DFT results

With LAK, we obtain for a neutral hafnium vacancy (V_Hf) (site 2 of 2) in ZrHfS2Te2 [Pm, monoclinic] (24 atoms per supercell) a D(E) averaged from about 0.4 eV below to about 0.4 eV above EF of 0.242 states/eV per atom.

With DFT-PBE, we obtain for a (001) thin film of NiSi (≈11 Å thick, Si → Ge substitution at the outermost Si sites) a D(E) averaged from about 0.2 eV below to about 0.2 eV above EF of 0.394 states/eV per atom.

With DFT-PBEsol, we obtain for a neutral silicon antisite on the germanium site (Si_Ge) (site 2 of 3) in Si3Ge3N8 [Pm, monoclinic] (28-atom supercell, referenced to the pure elements) (remark: doubtful: it includes the strain energy of another functional's geometry) a ΔEf of -2.66 eV.

Calculations on Al4CoRu [R-3m, rhombohedral] with DFT-PBE yield a D(E) averaged from about 0.4 eV below to about 0.4 eV above EF of 0.525 states/eV per atom.